A hafnium-site vacancy in baddeleyite-type hafnium oxide (charge-state-specific ground-state geometry) was studied in HSE (remark: a doubtful state; not checked against measurements), where its slope of the formation energy with tensile biaxial strain in the (001) plane (charge -4, Fermi level at the valence band top) equals -297 meV/% and its slope of the formation energy with tensile strain under uniaxial stress along [100] (charge -4, Fermi level at the valence band top) equals -201 meV/%.